tetragonal Fe<sub>6</sub>Co<sub>2</sub>PdNi (P4mm) was studied in MACE-MPA-0 (machine-learned potential), where its polycrystalline shear modulus in the Voigt-Reuss-Hill approximation equals 73.65 GPa, its VRH-averaged elastic modulus E equals 195.3 GPa, its elastic stiffness c11 equals 244.0 GPa, its elastic stiffness c12 equals 142.6 GPa, its elastic stiffness c13 equals 170.2 GPa and its elastic stiffness c33 equals 230.5 GPa.
hexagonal TlIrS2 (P6_3/mmc) (cell parameters taken from CsIrS2) was studied in r²SCAN, where its polycrystalline shear modulus in the Voigt-Reuss-Hill approximation equals 20.86 GPa, its VRH-averaged elastic modulus E equals 54.66 GPa, its elastic stiffness c11 equals 127.9 GPa, its elastic stiffness c12 equals 33.78 GPa, its elastic stiffness c13 equals 29.73 GPa and its elastic stiffness c33 equals 45.55 GPa.
monoclinic CrPd<sub>6</sub>Au<sub>2</sub> (C2/m) was studied in MACE-MPA-0 (machine-learned potential), where its polycrystalline shear modulus in the Voigt-Reuss-Hill approximation equals 50.41 GPa, its VRH-averaged elastic modulus E equals 135.6 GPa, its polycrystalline Poisson's ratio ν (Hill average) equals 0.345, its isotropic aggregate V<sub>P</sub> equals 4.112 km s⁻¹, its isotropic aggregate V<sub>S</sub> equals 2.001 km s⁻¹ and its Debye temperature Θ<sub>D</sub> from the average sound velocity equals 266.2 K.
trigonal CaPbZn2O2S2 (P3m1) (cell parameters taken from SrPbZn2O2S2) was studied in rev-vdW-DF2, where its polycrystalline shear modulus in the Voigt-Reuss-Hill approximation equals 26.92 GPa, its VRH-averaged elastic modulus E equals 69.29 GPa, its elastic stiffness c11 equals 100.2 GPa, its elastic stiffness c12 equals 37.51 GPa and its elastic stiffness c13 equals 33.19 GPa.
monoclinic silica (C2/m) was studied in MACE-MPA-0+D3(BJ) (machine-learned potential), where its polycrystalline shear modulus in the Voigt-Reuss-Hill approximation equals 157.7 GPa, its VRH-averaged elastic modulus E equals 393.8 GPa, its polycrystalline Poisson's ratio ν (Hill average) equals 0.248, its isotropic aggregate V<sub>P</sub> equals 10.85 km s⁻¹, its isotropic aggregate V<sub>S</sub> equals 6.279 km s⁻¹ and its Debye temperature Θ<sub>D</sub> from the average sound velocity equals 1024 K. Experimentally, SiO2 (alpha-quartz, P3121) has a Debye temperature of 572 K (single crystal, 298 K, from elastic constants). Experimentally, SiO2 (amorphous) has a shear modulus of 32 GPa (293 K), a Poisson's ratio of 0.17 (glass), a longitudinal speed of sound of 5950 m/s (approximate, in silica optical fiber) and a transverse speed of sound of 3.76 km/s. Experimentally, SiO2 (amorphous, fused quartz) has a Young's modulus of 73.1 GPa.
Within GFN1-xTB (tight binding), cubic NbRh<sub>7</sub> (Fm-3m) is found to have a polycrystalline shear modulus in the Voigt-Reuss-Hill approximation of 120.8 GPa, a VRH-averaged elastic modulus E of 303.9 GPa, an elastic stiffness c11 of 339.3 GPa, an elastic stiffness c12 of 143.5 GPa, an elastic stiffness c44 of 139.1 GPa and a polycrystalline Poisson's ratio ν (Hill average) of 0.257.
Within PBEsol, tetragonal Hg<sub>2</sub>Zn<sub>5</sub>S<sub>7</sub> (I-4m2) is found to have a polycrystalline shear modulus in the Voigt-Reuss-Hill approximation of 27.18 GPa, a VRH-averaged elastic modulus E of 72.55 GPa, an elastic stiffness c11 of 116.2 GPa, an elastic stiffness c12 of 38.10 GPa and an elastic stiffness c13 of 62.67 GPa.
Within PET-OMat-S (machine-learned potential), CrTa4NbGe6 (P2/m) is found to have a polycrystalline shear modulus in the Voigt-Reuss-Hill approximation of 34.44 GPa, a VRH-averaged elastic modulus E of 93.44 GPa, a polycrystalline Poisson's ratio ν (Hill average) of 0.357, an isotropic aggregate V<sub>P</sub> of 3.911 km s⁻¹, an isotropic aggregate V<sub>S</sub> of 1.846 km s⁻¹ and a Debye temperature Θ<sub>D</sub> from the average sound velocity of 236.6 K.
tetragonal CoPd<sub>2</sub>PtNi<sub>4</sub> (P4/mmm) was studied in SevenNet-l3i5 (machine-learned potential), where its polycrystalline shear modulus in the Voigt-Reuss-Hill approximation equals 69.56 GPa, its VRH-averaged elastic modulus E equals 187.5 GPa, its elastic stiffness c11 equals 278.8 GPa, its elastic stiffness c12 equals 171.3 GPa, its elastic stiffness c13 equals 180.1 GPa and its elastic stiffness c33 equals 232.5 GPa.
orthorhombic MgHg<sub>3</sub>STe<sub>3</sub> (Pmm2) was studied in PBEsol (remark: doubtful: differences from other cells or methods may come from unequal k-meshes, smearings or other settings), where its polycrystalline shear modulus in the Voigt-Reuss-Hill approximation equals 14.09 GPa and its VRH-averaged elastic modulus E equals 38.11 GPa.
tetragonal FePd<sub>6</sub>Pt (P4/mmm) was studied in PET-OMat-S (machine-learned potential), where its polycrystalline shear modulus in the Voigt-Reuss-Hill approximation equals 58.57 GPa, its VRH-averaged elastic modulus E equals 154.0 GPa, its elastic stiffness c11 equals 181.8 GPa, its elastic stiffness c12 equals 121.8 GPa, its elastic stiffness c13 equals 113.6 GPa and its elastic stiffness c33 equals 188.0 GPa.
Within MACE-MPA-0 (machine-learned potential), orthorhombic Pd<sub>4</sub>NiCuSn<sub>2</sub> (Pmmm) is found to have a polycrystalline shear modulus in the Voigt-Reuss-Hill approximation of 51.11 GPa, a VRH-averaged elastic modulus E of 136.0 GPa, a polycrystalline Poisson's ratio ν (Hill average) of 0.330, an isotropic aggregate V<sub>P</sub> of 4.407 km s⁻¹, an isotropic aggregate V<sub>S</sub> of 2.218 km s⁻¹ and a Debye temperature Θ<sub>D</sub> from the average sound velocity of 295.8 K.
Within PET-MAD-S 1.6 (machine-learned potential), V5AuC2 (Immm) is found to have a polycrystalline shear modulus in the Voigt-Reuss-Hill approximation of 93.36 GPa, a VRH-averaged elastic modulus E of 245.0 GPa, a polycrystalline Poisson's ratio ν (Hill average) of 0.312, an isotropic aggregate V<sub>P</sub> of 6.350 km s⁻¹, an isotropic aggregate V<sub>S</sub> of 3.317 km s⁻¹ and a Debye temperature Θ<sub>D</sub> from the average sound velocity of 487.5 K.
Within r²SCAN, tetragonal Mg<sub>3</sub>CdN<sub>2</sub>O (P4/mmm) is found to have a polycrystalline shear modulus in the Voigt-Reuss-Hill approximation of 62.61 GPa, a VRH-averaged elastic modulus E of 160.7 GPa, an elastic stiffness c11 of 244.3 GPa, an elastic stiffness c12 of 33.06 GPa, an elastic stiffness c13 of 62.75 GPa and an elastic stiffness c33 of 322.1 GPa.
orthorhombic RbNa<sub>2</sub>Bi (Cmcm) was studied in MACE-MPA-0 (machine-learned potential), where its polycrystalline shear modulus in the Voigt-Reuss-Hill approximation equals 5.80 GPa, its VRH-averaged elastic modulus E equals 14.45 GPa, its energy relative to the Fm-3m phase equals -2.86 meV per atom, its polycrystalline Poisson's ratio ν (Hill average) equals 0.246, its isotropic aggregate V<sub>P</sub> equals 2.272 km s⁻¹ and its isotropic aggregate V<sub>S</sub> equals 1.318 km s⁻¹.
monoclinic Mg<sub>8</sub>Pt<sub>4</sub>Pd<sub>2</sub>ZnCu (P2/m) was studied in PET-MAD-S 1.6 (machine-learned potential), where its polycrystalline shear modulus in the Voigt-Reuss-Hill approximation equals 25.32 GPa, its VRH-averaged elastic modulus E equals 69.76 GPa, its polycrystalline Poisson's ratio ν (Hill average) equals 0.378, its isotropic aggregate V<sub>P</sub> equals 3.838 km s⁻¹, its isotropic aggregate V<sub>S</sub> equals 1.702 km s⁻¹ and its Debye temperature Θ<sub>D</sub> from the average sound velocity equals 228.7 K.